DFT results

The (10-10) surface of hexagonal Ni2Ge (P63/mmc, hexagonal) (13.8 Å slab) was studied in DFT (LDA), where its vacuum work function equals 4.77 eV.

Within DFT-PBEsol, the (0 0 1) surface of MnP-type NiSi (Pnma, orthorhombic) (11.2 Å slab) is found to have a vacuum work function of 4.53 eV. In the lab, NiSi (Pnma) shows a work function of 4.82 eV.

The (1 0 0) surface of tetragonal VRh2Sn (I4/mmm, tetragonal) (8.0 Å slab) was studied in DFT-r2SCAN (remark: doubtful), where its vacuum work function equals 4.28 eV.

The (0 1 0) surface of orthorhombic CoCuSi2 (Pmc21, orthorhombic) (5.6 Å slab) was studied in DFT-PBEsol, where its vacuum work function equals 4.15 eV.

Within SCAN, a (110) thin film of WSi2 (~11 Å thick, outermost W replaced by Ta) is found to have a vacuum work function of 3.79 eV.

The (11-20) surface of hexagonal Fe2SeTe (P-6m2, hexagonal) (7.8 Å slab) was studied in DFT-PBEsol, where its vacuum work function equals 4.48 eV.

Within DFT-PBEsol, the (1 0 0) surface of orthorhombic Nb3V (Pmma, orthorhombic) (4.8 Å slab) is found to have a vacuum work function of 3.75 eV.

Within AM05, the (1 0 0) surface of tetragonal LuNi2Ge2 (I4/mmm, tetragonal) (8.1 Å slab) is found to have a vacuum work function of 4.29 eV.

The (1 0 0) surface of orthorhombic NbPSe (Immm, orthorhombic) (8.6 Å slab) was studied in DFT-PBEsol, where its vacuum work function equals 4.88 eV.

The (1 0 0) surface of epsilon-Cu3Sn (Pmmn, orthorhombic) (4.3 Å slab) was studied in DFT-PBEsol, where its vacuum work function equals 4.59 eV.

Within DFT-PBE, the (10-10) surface of C14 Laves phase KAu2 (P63/mmc) (15.0 Å film) is found to have a vacuum work function of 2.70 eV.

The (1 0 0) surface of monoclinic RuCoGeSi (P21, monoclinic) (13.9 Å slab) was studied in DFT-r2SCAN (remark: doubtful), where its vacuum work function equals 4.36 eV.